Simulation summary

DFT (r2SCAN) run on intermetallic MnAu12Zn3 (space group P-6m2) finished: crystallographic density Dx = 16.22 g/cm3, energy relative to competing phases = 29 meV/atom, E_coh per atom = 3.19 eV per atom, Fermi-level density of states = 0.28 per eV per atom
DFT (r2SCAN) run on silver magnesium indium sulfide (AgMg2InS4) (space group Pmn21) finished: crystallographic density Dx = 3.51 g/cm3, energy relative to competing phases = 12 meV/atom, E_coh per atom = 3.67 eV per atom
r2SCAN+rVV10 run on 4H-SiC (space group P63mc), (10-16) surface (remark: may be polar) finished: surface energy = 3.70 J/m2 [measured: SiC (hexagonal, P63mc): mean surface energy 3 J/m²]
DFT (r2SCAN) run on Na8Li16In48N (space group Fmmm), no spin finished: formation energy = -0.24 eV per atom
DFT (r2SCAN) run on sodium gadolinium chloride (Na2GdCl5) (space group Pnma), (100) slab finished: surface energy = 0.19 J/m2
optB86b-vdW run on AsBiSe3 (space group R3m) finished: crystallographic density Dx = 6.69 g/cm3, energy relative to competing phases = 30 meV/atom
r2SCAN0 run on Ba3Mg8Cd(PO4)8 (space group P-3) finished: formation energy = -2.91 eV per atom
DFT (r2SCAN) run on intermetallic Co4Ni3 (space group P63/m) finished: G = 101 GPa, Young modulus = 263 GPa
DFT (r2SCAN) run on lithium protactinium niobium selenide (Li12Pa3NbSe16) (space group C2) finished: formation energy = -1.44 eV per atom
r2SCAN+rVV10 run on 2H-NbS2 finished: formation energy = -1.23 eV per atom [measured: NbS2 (phase not stated): formation enthalpy -1.23 eV/atom (298.15 K)]
DFT (r2SCAN) run on praseodymium nickel germanide (PrNi2Ge2) (space group I4/mmm) finished: formation energy = -0.70 eV per atom
BEEF-vdW, on RPBE's structures run on calcium gold germanide (Ca4Au5Ge3) (space group Cm), (001) slab finished: BEEF-vdW hydrogen adsorption energy E_ads = 0.14 eV, BEEF-vdW adsorption energy of OOH = 1.99 eV, BEEF-vdW adsorption energy difference E_ads(H) − E_ads(OOH) = -1.86 eV